First-principles data

Task: estimate the r2SCAN+rVV10 result for the reaction Hf-O + HCl → Hf-Cl + H-O of one molecule with one Hf-O bond in amorphous HfAl2O5 (at one 2.07 Å bond picked as typical, with the attacked Hf bonded to 7 O, and the leaving O to 1 Al and 2 Hf at angles of 109° and 114° to the bond, in the product) (remark: a learned potential made the glass; other bonds change too; the molecule falls apart with no barrier; the attacked bond doesn't fully break).
Answer: distance between the attacked Hf and the leaving O 2.38 Å, d(Hf–Cl) between the attacked atom and the Cl from the molecule 2.52 Å, r(Cl_mol···H_transferred) 2.19 Å and O···H distance (leaving atom to transferred atom) 0.97 Å